First-principles data

According to r2SCAN+rVV10//rev-vdW-DF2, the reaction IrCp(CO)2(g) + 11/8 O2(g) → Ir(s) + 3/4 CpH(g) + 5/4 CO2(g) + 2 CO(g) + 1/4 H2O(g) (remark: this method missed its lab check, putting depositions too far uphill) has an electronic reaction energy ΔEr of -4.33 eV, a ΔG at 200 °C with each gas at 1 bar of -5.66 eV, a ΔG at 300 °C with each gas at 1 bar of -5.92 eV and a ΔG at 400 °C with each gas at 1 bar of -6.17 eV.
At the r2SCAN level, a Ga atom (bonded to 4 O; 3.41 Å from the defect) at an O vacancy holding two H (charge 0; as two H on metals; the missing O was bonded to 2 In and 2 Zn; nearest metals In at 1.9 Å, In at 2.2 Å, Zn at 2.3 Å, Zn at 2.3 Å and Ga at 3.4 Å) in low-density a-InGaZnO₄ model with ρ = 5.24 g·cm⁻³ (remark: such values missed their lab check; a learned potential made the glass) shows a ⁷¹Ga quadrupole coupling C_Q (eQV_zz/h) of 23.8 MHz and an electric field gradient asymmetry parameter of 0.07.
According to r2SCAN on HSE06 geometries, interstitial Ta in β-Si3N4 in P63/m (charge +2, spin 3/2, about S6 symmetry, nucleus: Si with 4 N at 1.73 to 1.74 Å, 5.76 Å from the atom with the most spin, mean of 6 alike) (remark: the isotropic part lacks core polarization) has a Fermi-contact hyperfine coupling a for silicon-29 of -0.38 MHz and an anisotropic part b of the silicon-29 hyperfine interaction (where A∥ = a + 2b) of -0.11 MHz.
According to harmonic transition-state theory on optB88-vdW//rev-vdW-DF2, CH₂CCH₂* → CH₂CCH* + H* on the Mo/N-terminated β-Mo₂N(001) surface (remark: the same calculation in rev-vdW-DF2 missed its lab check on barriers) has a decadic logarithm of the forward rate coefficient in s⁻¹ at 200 °C of 8.6, a decadic logarithm of the forward rate coefficient in s⁻¹ at 300 °C of 9.4, a decadic logarithm of the forward rate coefficient in s⁻¹ at 400 °C of 10.0, a log10 of the reverse reaction rate per site in s⁻¹ at unit coverages and 300 °C of 8.2 and a log10 of the reaction probability per incident gas molecule at 300 °C of 0.0.